methylated a-SiO2 slab modeling SiOCH, bearing 2.8 Si-CH3 groups and 1.4 OH groups per nm², reaction [C4H9O3P]H* + RuO4 → [C4H9O3P]ORuO2(OH)* at a full inhibitor layer of butylphosphonic acid (bound by BuPO3H2 + OH* → PC4H10O3* + H2O; 0.7 per nm²), surface cell area 1.45 nm², p = 10 Pa
functional: transition-state theory on r2SCAN+rVV10
remark: not checked against measurements; one patch of a glass that a learned potential made; the slab may have a lower form; with estimated vibrations
lg(r_net / s⁻¹) per site, competing pathways excluded, T = 150 °C: -5.7
lg(r_net / s⁻¹) per site, competing pathways excluded, T = 250 °C: -4.4
lg(r_net / s⁻¹) per site, competing pathways excluded, T = 350 °C: -3.6